Crystal  Space group  Functional  Remark  Theoretical band gap with spin-orbit coupling [eV]  expt.
CaYAuSi₃  Fmmm, orthorhombic  DFT-r2SCAN  -  0.00  -
Ir₄CuB₃  Pmmm, orthorhombic  DFT-r2SCAN  -  0.00  -
BaZr₄Te₈  R3̄m, rhombohedral  DFT-HSE06  -  0.00  -
IrCuGa₄  I4₁/amd, tetragonal  DFT-r2SCAN  -  0.00  -
TiTa₂Se₆  C2/m, monoclinic  DFT-HSE06  -  0.00  -
Sr₂NiTaO₆  I4/m, tetragonal  r2SCAN+U  -  0.00  -
CaAu2InGa  P4/nmm  DFT-r2SCAN  -  0.00  -
Hf₅NiSb₃  P6₃/mcm, hexagonal  DFT-r2SCAN  -  0.00  -
Sb₂AsP  Pm, monoclinic  DFT-HSE06  -  0.00  -
Ho₅Sb₃  P6₃/mcm, hexagonal  r2SCAN+rVV10  4f levels left out  0.00  -
Na₄Ac₃NpS₈  R3̄m, rhombohedral  r2SCAN+rVV10  -  0.91  -
Ca₅Zn₂Bi₅  C2/m, monoclinic  r2SCAN+rVV10  -  0.00  -
ScMgTl₂  P4/mmm, tetragonal  DFT-r2SCAN  -  0.00  -
copper indium telluride  R3m, rhombohedral  DFT-HSE06  -  0.00  CuInTe2 (chalcopyrite, I-42d): band gap 0.95 eV (298 K)
Ag₂PtI₅  Cm, monoclinic  r2SCAN+rVV10  -  0.00  -
MgZn₄Sn  F4̄3m, cubic  DFT-r2SCAN  -  0.00  -
Ti2RhPt9  P4/mmm  DFT-r2SCAN  -  0.00  -
CaPt₆Al₁₂  R3̄m, rhombohedral  DFT-r2SCAN  -  0.00  -
LaIrPtP₂  P4/nmm, tetragonal  DFT-HSE06  -  0.00  -
CoIn₆Bi₂  P6̄2m, hexagonal  r2SCAN+rVV10  -  0.00  -
RhPt12In3  P4/mmm  DFT-r2SCAN  -  0.00  -
FePtCu₂  I4/mmm, tetragonal  DFT-r2SCAN  -  0.00  -
Sr₂Ir₃AgGe₄  P4̄m2, tetragonal  DFT-r2SCAN  -  0.00  -
Y3Rh4Sn4  Immm  DFT-r2SCAN  -  0.00  -
BiCoSbO₆  P4₂nm, tetragonal  r2SCAN+U  -  0.00  -
Zr₇Co₂Pt₂  Imm2, orthorhombic  DFT-r2SCAN  -  0.00  -
Y₂SiTe  R3̄m, rhombohedral  DFT-HSE06  -  0.00  -
Ti3Rh2Pt  Cmmm  DFT-r2SCAN  -  0.00  -
ZrTaNb4  C2/m  DFT-r2SCAN  -  0.00  -
Na₄Y₃BiS₈  R3̄m, rhombohedral  DFT-HSE06  -  2.81  -
Cs₂Au₂Tl₂O  C2/m, monoclinic  DFT-HSE06  -  0.00  -
WPt₂Zn  P4/mmm, tetragonal  DFT-r2SCAN  -  0.00  -